According to r²SCAN on r²SCAN+rVV10 geometries, a surface Hf atom (bonded to 5 O, and to F of the adsorbate; 1.2 Å below the adsorbate-free surface's top heavy atom) beside reacted WF6 (split into F5W (on Hf and O) and F (on Hf)) on clean (-111)-oriented monoclinic HfO2 surface (θ = 0.76 nm⁻²) (remark: other products may be lower) has a Bader charge on Hf in the ground state of 2.63 e and a net Bader charge of the core-ionized hafnium atom, core-hole charge included of 2.77 e. At the r2SCAN level, Hf on Cu's site at the intrinsic stacking fault on (111) in cubic copper in Fm-3m, no. 225 shows a Bader charge of Hf at the site nearest the fault plane of 1.56 e, a nearest-neighbour distance of Hf at the site closest to the fault plane of 2.61 Å, a net atomic charge of Hf from Bader analysis, far from the fault of 1.55 e, a shortest interatomic distance to Hf at a site far from the fault of 2.608 Å and a defect relaxation volume away from the fault, in the bulk-like region of 10.9 Å³.